Calculated properties

formula & functional & remark & common logarithm of the desorption rate coefficient k_des in s⁻¹ at 200 °C & common logarithm of the desorption rate coefficient k_des in s⁻¹ at 300 °C & common logarithm of the desorption rate coefficient k_des in s⁻¹ at 400 °C \\
\hline
SiF4 adsorbed on Ru(0001) & detailed balance with unit sticking on rev-vdW-DF2 & this method missed its lab check on binding energies & 13.0 & 13.2 & 13.3 \\
cyclo[C(CH2CH3)CH2CH2CHCHCH] adsorbed on Mo(111) & detailed balance with unit sticking on optB88-vdW//rev-vdW-DF2 & the same calculation in rev-vdW-DF2 missed its lab check on binding energies & -8.0 & -3.4 & -0.1 \\
cyclo[CH2CH2CH2CH2CH2] ring adsorbed on Si-terminated IrSi(011) (b < a < c setting) & detailed balance with unit sticking on r2SCAN+rVV10//rev-vdW-DF2 & the same calculation in rev-vdW-DF2 missed its lab check on binding energies & 10.3 & 11.3 & 11.9 \\
CH3CH(CH3)CH3 on the Al-terminated (110) surface of Al3Ta & detailed balance with unit sticking on r2SCAN+rVV10//rev-vdW-DF2 & the same calculation in rev-vdW-DF2 missed its lab check on binding energies & 12.0 & 12.4 & 12.7 \\